Calculated properties

gas-phase dissociative ionization e⁻ + BH2Ph → BHPh⁺ + H + 2 e⁻
functional: B2GP-PLYP-D3(BJ)//ωB97X-D3(BJ)
remark: not checked against measurements
thermochemical threshold Eth(0 K): 10.85 eV

gas-phase dissociative ionization e⁻ + GeH2(NMe2) → GeH(NMe2)⁺ + H + 2 e⁻
functional: B2GP-PLYP-D3(BJ)//ωB97X-D3(BJ)
remark: not checked against measurements
thermochemical threshold Eth(0 K): 9.85 eV

gas-phase dissociative electron attachment e⁻ + Mo(NtBu)2(OH)2 → Mo(NtBu)2(OH)⁻ + OH
functional: r²SCAN-D4//ωB97X-D3(BJ)
remark: not checked against measurements
thermochemical threshold Eth(0 K): 3.27 eV

gas-phase ion-pair formation e⁻ + toluene → Ph⁺ + CH3⁻ + e⁻
functional: PBE0-D3(BJ)//ωB97X-D3(BJ)
remark: not checked against measurements
thermochemical threshold Eth(0 K): 12.62 eV

gas-phase dissociative electron attachment e⁻ + AlMe2I → AlMeI + CH3⁻
functional: ωB97M-V//ωB97X-D3(BJ)
remark: not checked against measurements
thermochemical threshold Eth(0 K): 3.52 eV

gas-phase ion-pair formation e⁻ + ZrEtCl3 → ZrEtCl2⁺ + Cl⁻ + e⁻
functional: r²SCAN-D4//ωB97X-D3(BJ)
remark: not checked against measurements
thermochemical threshold Eth(0 K): 8.27 eV

the gas-phase dissociative ionization e⁻ + Cu(hfac) → Cu + hfac⁺ (rearranged) + 2 e⁻, hfac: hexafluoroacetylacetonato
functional: r²SCAN-D4//ωB97X-D3(BJ)
remark: not checked against measurements
thermochemical threshold Eth(0 K): 13.88 eV

H⁻ + WCl2⁺ ion-pair channel of gas-phase WHCl2 under electron impact
functional: B2GP-PLYP-D3(BJ)//ωB97X-D3(BJ)
remark: not checked against measurements
thermochemical threshold Eth(0 K): 10.35 eV

gas-phase DEA pathway from PH(CF3) to the fragment anion CF3⁻ and its neutral counterpart PH
functional: r²SCAN-D4//ωB97X-D3(BJ)
remark: not checked against measurements
thermochemical threshold Eth(0 K): 1.19 eV

fragmentation of an isolated MoO2Cl(NH2) molecule into MoO2Cl⁻ and NH2 upon electron attachment
functional: B2GP-PLYP-D3(BJ)//ωB97X-D3(BJ)
remark: not checked against measurements; a ground state's spin is unsure
thermochemical threshold Eth(0 K): 1.75 eV

gas-phase dissociative electron attachment e⁻ + SiMe3(NEt2) → SiMe2(NEt2)⁻ + CH3
functional: CCSD(T)//ωB97X-D3(BJ)
remark: not checked against measurements
thermochemical threshold Eth(0 K): 2.93 eV

gas-phase dissociative electron attachment e⁻ + Hf(NH2)(NMe2)2 → Hf(NMe2)2⁻ + NH2
functional: r²SCAN-D4//ωB97X-D3(BJ)
remark: not checked against measurements
thermochemical threshold Eth(0 K): 4.27 eV

gas-phase dissociative ionization e⁻ + toluene → C7H7⁺ (SMILES Cc1[c]cccc1) + H + 2 e⁻
functional: PBE0-D3(BJ)//ωB97X-D3(BJ)
thermochemical threshold Eth(0 K): 12.62 eV

the gas-phase ion-pair formation e⁻ + MgH(vinyl) → Mg(vinyl)⁺ + H⁻ + e⁻
functional: PBE0-D3(BJ)//ωB97X-D3(BJ)
remark: not checked against measurements
thermochemical threshold Eth(0 K): 8.96 eV

SiHFBr + Cl⁺ + 2e⁻ channel in the electron ionization of gas-phase SiHFClBr
functional: CCSD(T)//ωB97X-D3(BJ)
remark: not checked against measurements
thermochemical threshold Eth(0 K): 17.72 eV

AsOI⁺ + O + 2e⁻ channel in electron ionization of gaseous AsO2I
functional: CCSD(T)//ωB97X-D3(BJ)
remark: not checked against measurements
thermochemical threshold Eth(0 K): 12.57 eV

PF3 + F⁺ + 2e⁻ channel in the electron ionization of gas-phase PF4
functional: ωB97M-V//ωB97X-D3(BJ)
remark: not checked against measurements
thermochemical threshold Eth(0 K): 19.73 eV

the gas-phase dissociative electron attachment e⁻ + AlH2(CF3) → AlH2⁻ + CF3
functional: B2GP-PLYP-D3(BJ)//ωB97X-D3(BJ)
remark: not checked against measurements
thermochemical threshold Eth(0 K): 2.41 eV

gas-phase ion-pair formation e⁻ + ZrF3(NMe2) → ZrF2(NMe2)⁺ + F⁻ + e⁻
functional: ωB97M-V//ωB97X-D3(BJ)
remark: not checked against measurements
thermochemical threshold Eth(0 K): 9.99 eV

gas-phase dissociative ionization e⁻ + InH(OMe)2 → InH(OMe) + OCH3⁺ (rearranged) + 2 e⁻
functional: ωB97M-V//ωB97X-D3(BJ)
remark: not checked against measurements
thermochemical threshold Eth(0 K): 10.27 eV

gas-phase dissociative ionization e⁻ + BH3(NHMe2) → BH3 + HNMe2⁺ + 2 e⁻
functional: B2GP-PLYP-D3(BJ)//ωB97X-D3(BJ)
remark: not checked against measurements
thermochemical threshold Eth(0 K): 9.62 eV

electron-induced heterolysis HfCl(NH2) → HfCl⁺ + NH2⁻ in the gas phase
functional: r²SCAN-D4//ωB97X-D3(BJ)
remark: not checked against measurements; the spin-orbit correction may lower a closed shell slightly too much
thermochemical threshold Eth(0 K): 10.84 eV

gas-phase dissociative electron attachment e⁻ + TiCpCl3 → TiCpCl2 + Cl⁻
functional: PBE0-D3(BJ)//ωB97X-D3(BJ)
remark: not checked against measurements
thermochemical threshold Eth(0 K): 0.03 eV

the gas-phase dissociative electron attachment e⁻ + SiMe(NH2) → SiMe⁻ + NH2
functional: PBE0-D3(BJ)//ωB97X-D3(BJ)
remark: not checked against measurements
thermochemical threshold Eth(0 K): 3.49 eV